Simulation summary

r2SCAN gives VTiC₂ [R3̄m, rhombohedral] (+1% biaxial strain in the (11-20) plane) a density of states within about 0.2 eV of the Fermi level of 0.421 states/eV per atom, a mean Fermi velocity of 4.148 10⁵ m/s, an energy relative to the unstrained cell of 3.676 meV/atom and a mean in-plane stress, positive in tension of 6.283 GPa.
PBEsol predicts that ordered Ti₀.₅Hf₀.₅Si₂ [F222, orthorhombic] (on the lattice of TiNbSi4) has a density of states within about 0.2 eV of the Fermi level of 0.325 states/eV per atom.